Formula; System; Method; Remark; Specific resistance added to the clean boundary's [fΩ m²]; Specific resistance [fΩ m²]; Mean electron reflection probability [%]; Landauer conductance per area [×10¹⁵ S/m²]
Ta solutes at the coherent Σ3 (112) twin, tilt axis [1-10], in bcc W; solute in place of W, solute density per area 1.36 nm⁻²; PBEsol + Landauer transport; "the same calculation in r2SCAN missed its lab check on pure metals' clean boundaries; the solute hardly binds there; the solute's site lies off the boundary plane; may not be converged"; 0.034; 0.998; 47.9; 0.4801